| Crystal | System | Functional | Remark | Result |
|---|---|---|---|---|
| polar orthorhombic (Pca21) ZrO2 with La on 6.25% of the cation sites and compensating vacancies on 1.56% of the O sites | (111) film at 0% biaxial strain, one quasi-random Zr30La2O63 cell, uniform polarization reversal with oxygen crossing the cation planes, through Pbcm | r2SCAN+rVV10 | not checked against measurements | barrier height for polarization switching 124.5 meV per formula unit; relative energy of the reversed state (initial state = 0, dopants not redistributed) 5.2 meV per formula unit; Ps = ΔP/2 along the c axis 65.3 μC cm⁻²; Ps along the film normal 38.0 μC cm⁻² |
| wurtzite-type GaN with magnesium substituted on 8.33% and titanium on 8.33% of the cation sites | ε = -2% (biaxial), (0001) film, Ga40Mg4Ti4N48 SQS supercell, collective wurtzite-to-wurtzite inversion via the layered-hexagonal geometry | LDA | not checked against measurements | barrier height for polarization switching 573.0 meV per formula unit; relative energy of the reversed state (initial state = 0, dopants not redistributed) 3.2 meV per formula unit; Ps = ΔP/2 along the c axis 142.1 μC cm⁻² |
| wurtzite-type Al0.75Sc0.25N with zinc substituted on 4.17% and zirconium on 4.17% of the cation sites | zero pressure, single Al32Sc12Zr2Zn2N48 SQS realization, lowest switching path found with all atoms free to move independently, 48 f.u. | HSE06 on r2SCAN+rVV10 geometries | not checked against measurements | barrier height for polarization switching 64.2 meV per formula unit |
| wurtzite-type AlN with calcium substituted on 16.7% and titanium on 16.7% of the cation sites | ε = -1% (biaxial), (0001) film, Al32Ca8Ti8N48 SQS supercell, collective wurtzite-to-wurtzite inversion via the layered-hexagonal geometry | HSE06 on r2SCAN+rVV10 geometries | not checked against measurements | barrier height for polarization switching 405.3 meV per formula unit |
| polar o-HfO2 with 6.25% of the cations replaced by Sr and 3.12% of the O sites left vacant as compensation | film orientation (001), biaxial strain 0%, one Hf30Sr2O62 SQS, switching path: uniform, polar ↔ spacer layer swap | r2SCAN+rVV10 | not checked against measurements | barrier height for polarization switching 75.9 meV per formula unit; relative energy of the reversed state (initial state = 0, dopants not redistributed) 56.4 meV per formula unit; Ps = ΔP/2 along the c axis 46.3 μC cm⁻² |
| polar orthorhombic (Pca21) HfO2 with Be on 3.12% of the cation sites and compensating vacancies on 1.56% of the O sites | (111) film at -2% biaxial strain, one quasi-random Hf31BeO63 cell, lowest unconstrained path found for polarization reversal in 32 formula units | LDA | not checked against measurements | barrier height for polarization switching 33.7 meV per formula unit |
| polar o-Hf0.5Zr0.5O2 with 6.25% of the cations replaced by Mg and 3.12% of the O sites left vacant as compensation | (001) thin film, in-plane biaxial strain +2%, one Hf15Zr15Mg2O62 quasirandom supercell, homogeneous ferroelectric switching along the Pbcm path in which O²⁻ penetrates the cation planes | r2SCAN | not checked against measurements | barrier height for polarization switching 170.1 meV per formula unit; relative energy of the reversed state (initial state = 0, dopants not redistributed) 19.3 meV per formula unit; Ps = ΔP/2 along the c axis 71.9 μC cm⁻² |
| polar orthorhombic (Pca21) Hf0.5Zr0.5O2 with Ce on 12.5% of the cation sites | (111) film at 0% biaxial strain, one quasi-random Hf14Zr14Ce4O64 cell, uniform polarization reversal with oxygen crossing the cation planes, through Pbcm | LDA | not checked against measurements | barrier height for polarization switching 152.6 meV per formula unit; relative energy of the reversed state (initial state = 0, dopants not redistributed) 0.1 meV per formula unit; Ps = ΔP/2 along the c axis 71.5 μC cm⁻² |